DFT results

Within DFT (PBEsol), YPt3P (space group I4mm, tetragonal) is found to have a lowest zone-center optical phonon frequency (negative if imaginary) of 93.34 cm⁻¹.
Within DFT (PBEsol), Sr at the Ba position (Sr_Ba) (10-fold site) in Ba3Cr2O8 (space group R-3m, rhombohedral) (1-in-6 replacement) is found to have an energy of substitution of 0.14 eV.
Within r2SCAN meta-GGA, the (10-10) Zr3CoAl3Sn2 surface (space group P-62m, hexagonal) (6.0 Å slab) is found to have a vacuum work function of 3.65 eV.
A two-dimensional crystal of MnS2 (space group P6_3mc, hexagonal) (4 monolayers) was studied in r2SCAN+rVV10, where its cleaving energy equals 0.34 J m⁻².
The (100) surface of HfVGe (space group P4/nmm) (14.6 Å film) was studied in r2SCAN+SOC, where its vacuum work function equals 4.17 eV.
Within HSE06 hybrid DFT, a neutral Cr-on-Cu antisite in Cu2Cr3AsS8 (space group R-3m) (28-atom cell) is found to have a total magnetic moment per cell of 20.03 μ_B and a maximum site-projected spin moment of 3.137 μ_B.
NbCoP (space group Pnma) was studied in r2SCAN meta-GGA, where its volume per atom equals 12.6 Å3/atom.
Within DFT (PBEsol), a neutral U vacancy in Cs2UO4 (space group Cmmm) (28-atom cell) (remark: doubtful) is found to have a maximum site-projected spin moment of 1.002 μ_B.
Within PBEsol+DMFT, Ta at the Nb position (Ta_Nb) in Nb2Mn3Al (space group P6_3/mmc, hexagonal) (1-in-12 replacement) is found to have a largest persistent d-electron local moment in the paramagnet of 0.907 μ_B and a largest instantaneous d-shell magnetic moment of 2.173 μ_B.
A neutral O interstitial in SnGeSe2 (space group P21/c) (32-atom cell) was studied in BEEF-vdW, where its calculated largest gap near E_F equals 0.911 eV and its calculated gap between the highest occupied and lowest unoccupied levels equals 0.911 eV.
N substituting for O (site 3 of 3) in Ca3ZnO4 (space group Pmn21) (1 in 16) was studied in HSE06 hybrid DFT, where its calculated gap between the highest occupied and lowest unoccupied levels equals 2.321 eV, its total magnetic moment per cell equals 1 μ_B and its maximum site-projected spin moment equals 0.706 μ_B.
Within WC, Ru2O5 (space group C2/m, monoclinic) is found to have a DOS near E_F (about ±0.2 eV) of 0.395 states/eV per atom.
Within HSE06 hybrid DFT, K substituting for Sr in Ba2SrTaO6 (space group P21/c) (1 in 4) is found to have a DOS near E_F (about ±0.4 eV) of 0.546 states/eV per atom.
Within DFT-LDA, Cl at the Se position (Cl_Se) in Zn3SSeTe (space group Imm2, orthorhombic) (1-in-5 replacement) (remark: doubtful: it includes the strain energy of another functional's geometry) is found to have an energy of substitution of 1.09 eV.
Ta substituting for Zr in Zr3Mo3N4 (space group R32) (1 in 12) was studied in OFR2 (remark: doubtful: it includes the strain energy of another functional's geometry), where its energy of substitution equals 1.07 eV.
Within r2SCAN meta-GGA, Ru2Co4NiPtAl8 (space group I4/mmm, tetragonal) is found to have a DOS near E_F (about ±0.4 eV) of 0.358 states/eV per atom, a polycrystalline shear modulus in the Voigt-Reuss-Hill approximation of 112.0 GPa, a polycrystalline Young's modulus (Hill) of 283.3 GPa, a Γ-point frequency of the computational cell's topmost phonon branch of 455.2 cm⁻¹, an enthalpy of mixing ΔH_mix from the P4/mmm end members RuCo2NiAl4 and RuCo2PtAl4 of 1.672 meV/atom and a VRH Poisson's ratio of 0.264.